Q: What does r²SCAN+rVV10 and r²SCAN give for monoclinic Mg₂Cd₂Te₃Se (#5) (remark: signs depend on the cell's orientation)?
A: The piezoelectric stress coefficient (e34) is 0.13 C/m² and the piezoelectric stress coefficient (e36) is 0.09 C/m².

Q: What does r²SCAN+U and HSE06 give for monoclinic CuCrV₄O₁₂ (#5) (remark: signs depend on the cell's orientation)?
A: The piezoelectric stress coefficient (e14) is -0.06 C/m², the piezoelectric stress coefficient (e16) is -0.01 C/m², the piezoelectric stress coefficient (e21) is -0.18 C/m², the piezoelectric stress coefficient (e22) is 0.14 C/m², the piezoelectric stress coefficient (e23) is 0.04 C/m² and the piezoelectric stress coefficient (e25) is -0.05 C/m².

Q: What does DFT (r2SCAN) give for trigonal LaCuZnP₂ (#156) (remark: signs depend on the cell's orientation)?
A: The piezoelectric stress coefficient (e15) is 0.46 C/m², the piezoelectric stress coefficient (e22) is -0.07 C/m², the piezoelectric stress coefficient (e31) is -0.13 C/m² and the piezoelectric stress coefficient (e33) is 0.22 C/m².

Task: estimate the r²SCAN+rVV10 and r²SCAN result for tetragonal Ag₂CdSiSe₄ (#121) (remark: signs depend on the cell's orientation).
Answer: piezoelectric stress coefficient (e14) -0.22 C/m² and piezoelectric stress coefficient (e36) -0.21 C/m²

Q: What does DFT (r2SCAN) give for tetragonal Hf₂ZrNi₄Sb₄ (#121) (remark: signs depend on the cell's orientation)?
A: The piezoelectric stress coefficient (e14) is 0.01 C/m² and the piezoelectric stress coefficient (e36) is 0.04 C/m².

Task: estimate the DFT (r2SCAN) result for BaAl2O4 (Ama2) (remark: signs depend on the cell's orientation).
Answer: piezoelectric stress coefficient (e15) -0.27 C/m², piezoelectric stress coefficient (e24) -0.01 C/m², piezoelectric stress coefficient (e31) 0.72 C/m², piezoelectric stress coefficient (e32) 0.05 C/m² and piezoelectric stress coefficient (e33) -0.63 C/m²

Task: estimate the r²SCAN+rVV10 and r²SCAN result for rhombohedral HfP₂Se₆ (#146) (remark: signs depend on the cell's orientation).
Answer: piezoelectric stress coefficient (e11) 0.01 C/m², piezoelectric stress coefficient (e14) -0.01 C/m², piezoelectric stress coefficient (e15) 0.01 C/m², piezoelectric stress coefficient (e22) 0.08 C/m², piezoelectric stress coefficient (e31) 0.01 C/m² and piezoelectric stress coefficient (e33) -0.02 C/m²

Task: estimate the DFT (r2SCAN) result for Bi3(Se2O5)(SeO3)3F (P21) (remark: signs depend on the cell's orientation).
Answer: piezoelectric stress coefficient (e14) -0.03 C/m², piezoelectric stress coefficient (e16) 0.08 C/m², piezoelectric stress coefficient (e21) 0.08 C/m², piezoelectric stress coefficient (e22) 0.06 C/m², piezoelectric stress coefficient (e23) -0.10 C/m² and piezoelectric stress coefficient (e25) 0.14 C/m²